Calculated properties

At the ωB97M-V//r2SCAN+rVV10 level, H2O on amorphous HfO2 bearing 6.7 nm⁻² F (undissociated, 0.84 molecules/nm²) (remark: not checked against measurements; one small patch, and a learned potential made the glass; the surface is metastable, as it has a lower form; a bond of the surface opens) shows a ΔE_ads (negative means binding) of -1.29 eV.
At the RPBE-D3//r2SCAN+rVV10 level, trisilylamine adsorbed on Si(111), with one H on each top Si atom (undissociated, 0.87 molecules/nm²) (remark: not checked against measurements) shows a ΔE_ads (negative means binding) of -0.36 eV.
At the RPA@PBEsol//r2SCAN+rVV10 level, atomic oxygen adsorbed on the clean (111) facet of Al (0.91 adsorbates per nm²) (remark: not checked against measurements) shows a ΔE_ads (negative means binding) of -6.98 eV.
At the rev-vdW-DF2//r2SCAN+rVV10 level, Hf(MeCp)2Me(OMe) adsorbed on amorphous Al2O3 with 7.2 OH per nm² (undissociated, 0.45 molecules/nm²) (remark: not checked against measurements; one small patch, and a learned potential made the glass; the surface is metastable, as it has a lower form; a bond of the surface opens) shows a ΔE_ads (negative means binding) of -1.24 eV.
At the optB88-vdW//rev-vdW-DF2 level, NH3 adsorbed on Ru(0001) with a precoverage of 9.8 CH nm⁻² (surface cell area 1.02 nm²) (remark: the same calculation in rev-vdW-DF2 missed its lab check on clean surfaces) shows a binding energy to the surface (negative if bound) of -1.05 eV and a change in adsorption energy relative to the clean surface (positive = weaker binding) of 0.12 eV.
According to HSE06-D3//r2SCAN+rVV10, imidazole adsorbed on amorphous Si3N4 with 4.3 NH2 and 4.3 NH per nm² (undissociated, 0.86 molecules/nm²) (remark: not checked against measurements; one small patch, and a learned potential made the glass; the surface is metastable, as it has a lower form) has a ΔE_ads (negative means binding) of -1.03 eV.
At the rev-vdW-DF2//r2SCAN+rVV10 level, XeF2 adsorbed on freestanding graphene (undissociated, 0.77 molecules/nm²) (remark: not checked against measurements) shows a ΔE_ads (negative means binding) of -0.24 eV.
At the HSE06-D3//r2SCAN+rVV10 level, MeSO3H adsorbed on amorphous SiO2 with 2.1 OSiMe3 and 2.1 OH per nm² (undissociated, 0.69 molecules/nm²) (remark: not checked against measurements; distant slab atoms move, so it may depend on the cell's size; one small patch, and a learned potential made the glass; the surface is metastable, as it has a lower form) shows a ΔE_ads (negative means binding) of -1.00 eV.
According to r2SCAN+rVV10//rev-vdW-DF2, atomic I adsorbed on Al/Ni-terminated NiAl(110) precovered with 10.7 O per nm² (0.94 nm² cell) (remark: the same calculation in rev-vdW-DF2 missed its lab check on clean surfaces; the surface itself rearranges) has a binding energy to the surface (negative if bound) of -2.76 eV and a change in adsorption energy relative to the clean surface (positive = weaker binding) of 0.14 eV.
According to rev-vdW-DF2, atomic F on Si-precovered Mo(110) (16.9 Si/nm²) (surface cell area 1.12 nm²) (remark: this method missed its lab check on clean surfaces) has a binding energy to the surface (negative if bound) of -5.19 eV and a change in adsorption energy relative to the clean surface (positive = weaker binding) of -0.01 eV.
At the rev-vdW-DF2//r2SCAN+rVV10 level, AlMe2Cl adsorbed on amorphous Ta2O5 with 4.7 OH per nm² (undissociated, 0.79 molecules/nm²) (remark: not checked against measurements; one small patch, and a learned potential made the glass; counts from the monomer, though the vapour can be largely dimers; the surface is metastable, as it has a lower form) shows a ΔE_ads (negative means binding) of -1.86 eV.
According to r2SCAN+rVV10//rev-vdW-DF2, H2O(ads) on IrSi(011) (b < a < c setting) with outermost Si layer (remark: the same calculation in rev-vdW-DF2 missed its lab check) has a binding energy to the surface (negative if bound) of -0.92 eV.
According to r2SCAN+rVV10, AlHMe2 adsorbed on bare Rh(111) (undissociated, 1.01 molecules/nm²) (remark: this method missed its lab check; counts from the monomer, though the vapour can be largely dimers; at best metastable, as a reacted form is lower in r2SCAN+rVV10) has a ΔE_ads (negative means binding) of -2.54 eV.
At the HSE06-D3//r2SCAN+rVV10 level, GeH4 adsorbed on hydroxylated monoclinic ZrO2(-111) with 4.5 × 10¹⁴ bridging OH per cm² (undissociated, 0.75 molecules/nm²) (remark: not checked against measurements) shows a ΔE_ads (negative means binding) of -0.51 eV.
According to r2SCAN+rVV10//rev-vdW-DF2, Al(CH3)3 on Al/Co-terminated CoAl(110) (remark: the same calculation in rev-vdW-DF2 missed its lab check; some starts fell apart, so it may be short-lived; the slab's lower magnetic state isn't used) has a binding energy to the surface (negative if bound) of -1.70 eV and a formation energy (reference species: Al(s), CH4(g), H2(g)) of 0.48 eV.
At the RPBE level, MeOH adsorbed on bare β-Mo2N(001) (undissociated, 0.69 molecules/nm²) (remark: the same calculation in r2SCAN+rVV10 missed its lab check; the surface is metastable, as it has a lower form) shows a ΔE_ads (negative means binding) of -0.35 eV.
According to rev-vdW-DF2, Hf(OtBu)4 adsorbed on TiN(111), with a full layer of O in the places of the next N, and H on one O in three (undissociated, 0.62 molecules/nm²) (remark: not checked against measurements; an idealized termination; at best metastable, as a reacted form is lower in r2SCAN+rVV10) has a ΔE_ads (negative means binding) of -1.28 eV.
At the RPBE//rev-vdW-DF2 level, atomic Cl adsorbed on Al-terminated θ-CuAl2(001) precovered with 15.7 Al per nm² (surface cell area 1.46 nm²) (remark: the same calculation in rev-vdW-DF2 missed its lab check on clean surfaces; the surface itself rearranges) shows a binding energy to the surface (negative if bound) of -3.61 eV and a change in adsorption energy relative to the clean surface (positive = weaker binding) of -0.03 eV.